compound	symmetry	system	functional	remark	result
monoclinic zirconia	P2₁/c, no. 14	Nb substituting for Zr neighboring Cl substituting for O	DFT-r2SCAN	-	metastable trap level Et − Ev (4+/3+) -0.22 eV; metastable trap level Et − Ev (3+/2+) -0.40 eV
stannite Cu2ZnSiTe4	I-42m	Si on Zn's site, in the growth that favours it most	r2SCAN+rVV10 with HSE06 band edges	-	ΔHf (EF = E_VBM + Eg/2) 1.49 eV
UReC2	Pnma	-	DFT-r2SCAN	-	density of states at the Fermi energy including spin-orbit interaction 0.46 per eV per atom
orthorhombic ordered Sn₀.₅Ge₀.₅Te(001)	Pnma, no. 62	outermost layer Sn, subsurface Te, from the bulk band edges	r2SCAN+rVV10	-	E_vac − E_CBM 4.21 eV
PbSb2O6-type calcium metaantimonate	P3̄1m, no. 162	Fe substituting for Sb	r2SCAN with HSE06 band edges	further charges may be stable	unpaired-electron count n_unp at a net charge of +1 4; unpaired-electron count n_unp at a net charge of 0 3; unpaired-electron count n_unp at a net charge of -2 5
orthorhombic Al₂Se₂SrTe₂(010)	Cccm, no. 66	outermost layer half a plane of Sr, subsurface Te, from the bulk band edges	DFT-HSE06	-	E_vac − E_CBM 1.79 eV
cubic Y2O3	Ia-3	Al on Y's site next to N on O's site	DFT-r2SCAN	-	E_bind (> 0 is attractive) for Al(Y) (q = 0) + N(O) (q = +4) ⇌ (Al(Y)-N(O)) (q = +4) 2.01 eV; E_bind (> 0 is attractive) for Al(Y) (q = 0) + N(O) (q = +3) ⇌ (Al(Y)-N(O)) (q = +3) 2.08 eV; E_bind (> 0 is attractive) for Al(Y) (q = 0) + N(O) (q = +2) ⇌ (Al(Y)-N(O)) (q = +2) 1.63 eV; E_bind (> 0 is attractive) for Al(Y) (q = 0) + N(O) (q = 0) ⇌ (Al(Y)-N(O)) (q = 0) 0.62 eV; E_bind (> 0 is attractive) for Al(Y) (q = 0) + N(O) (q = -1) ⇌ (Al(Y)-N(O)) (q = -1) 0.27 eV
monoclinic HMoO₉S₂(100)	P2₁/c, no. 14	outermost layer O, subsurface O and S	r2SCAN+U+rVV10	-	specific surface energy 0.17 J/m2
Sr2NF	Fd-3m	neutral F vacancy, F-rich	DFT-r2SCAN	-	formation energy before relaxation 6.54 eV; change in net magnetic moment 1 μ_B
monoclinic hafnium oxide	-	N substituting for O neighboring C substituting for O	DFT-HSE06	a level of C_O–N_O may be missing	metastable trap level Et − Ev (4+/3+) 1.02 eV; metastable trap depth Ec − Et (4+/3+) 4.66 eV; metastable trap level Et − Ev (1+/0) 3.75 eV; metastable trap depth Ec − Et (1+/0) 1.94 eV; metastable trap level Et − Ev (0/1-) 3.64 eV; metastable trap depth Ec − Et (0/1-) 2.05 eV
Ca2Ge0.25Si0.75O4	Pnma	random alloy	DFT-r2SCAN	-	mixing energy 1.2 meV atom⁻¹; mixing enthalpy interaction parameter 0.047 eV per shared site; mass per unit volume 3.13 g/cm3; relative volume of mixing ΔV_mix/V_Vegard 0.0 %
tetragonal Ca₂N₂Zn	I4/mmm, no. 139	native N interstitial	r2SCAN with HSE06 band edges	-	zero-phonon line for hole capture in charge state -1 1.04 eV; lattice relaxation energy for hole capture by the -1 charge state 0.41 eV; ⟨ħω⟩ (h⁺ capture, initial q = -1) 91 meV; lower-bound estimate of the Huang–Rhys parameter S for hole trapping in charge state -1 4.6; classical activation energy for non-radiative capture of a hole by the defect with charge -1 0.24 eV; luminescence band maximum for radiative capture of a hole by the defect with charge -1 0.63 eV
rhombohedral ordered Ta₀.₇₅Nb₀.₂₅S₂	R3̄m, no. 166	-	r2SCAN+rVV10	-	density of states at the Fermi energy including spin-orbit interaction 0.52 per eV per atom; SOC-corrected cohesive energy 5.74 eV/atom
InTe	R-3m	Te vacancy, in the growth that favours it most	r2SCAN+rVV10 with HSE06 band edges	-	ΔHf (EF = E_VBM + Eg/2) 1.48 eV
β-bismuth ferrite(100)	-	outermost layer 2 O, subsurface Bi	r2SCAN+U	-	site-projected magnetic moment of the outermost Fe atoms 3.78 μ_B
Pb2ZnO2Br2	C2/m	-	r2SCAN+rVV10	-	layer exfoliation energy 25.4 meV/Å²; per-atom exfoliation energy 81 meV atom⁻¹; ionisation energy of the monolayer 5.95 eV
orthorhombic CdCsLiO₇P₂(210)	Pmc2₁, no. 26	outermost layer half a plane of O, subsurface half a plane of Cs₂Li₄O₄, half a plane of O and O, from the bulk band edges	DFT-HSE06	-	E_vac − E_CBM 2.09 eV
CsAgF3	I4/mcm	(101) surface, ending in half a plane of CsF over F, from the bulk band edges	DFT-r2SCAN	-	IP 5.88 eV
hexagonal GdPPt	P6̄m2, no. 187	Gd_Pt + Pt_Gd antisite pair, charge: 0	DFT-r2SCAN	ends as another defect, in which an exchanged atom lies far from the site that it was given	energy cost of swapping two nearby atoms 6.79 eV
orthorhombic Ge₅La₂Ru₃	Ibam, no. 72	neutral Ru vacancy defect, site 8j at 0.09 0.65 0, Ru-rich	DFT-r2SCAN	-	defect formation enthalpy ΔHf 1.31 eV
triclinic C₁₅H₁₅NO₈	P1̄, no. 2	-	r2SCAN+rVV10 with HSE06 band edges	Its two limits cross in one growth, so at every Fermi level some native defect's formation energy is below zero, and by these energies the crystal would disorder or decompose in that growth	p-type pinning level above the valence band edge 1.31 eV; n-type doping limit (E_CBM − EF) 3.20 eV
SrCa3Te4	Cmmm	(221) surface, ending in SrCaTe2 over Ca2Te2 and, on the other side, ending in Ca2Te2 over SrCaTe2	r2SCAN+rVV10	-	mean E_surf 0.65 J/m2; half the trace of the mean surface stress tensor (tensile positive) 0.4 N/m
Al5C3N	P63/mmc	Al vacancy, site 4f at 1/3 2/3 0.05	r2SCAN with HSE06 band edges	-	unpaired-electron count n_unp at a net charge of -2 1; unpaired-electron count n_unp at a net charge of -3 0.00
cubic Nb₆PdRh(111)	Pm3̄, no. 200	outermost layer Pd, subsurface 3 Nb and, on the other side, outermost layer 3 Nb, subsurface Rh	DFT-r2SCAN	-	mean E_surf 2.55 J/m2; half the trace of the mean surface stress tensor (tensile positive) 2.6 N/m